DFT results

formula  symmetry  theory  remark  formation energy from the elements [eV per atom]
Rb4MoSe2S2  Cmm2  PBE  -  -0.84
monoclinic SnSi2CGe2  #8  LDA  doubtful: it includes the strain energy of another functional's geometry  0.29
La2BiAlO6  R-3  SevenNet-0 (machine-learned potential)  -  -2.73
hexagonal Rh3Hf3SiGe2  #174  PBEsol  -  -0.98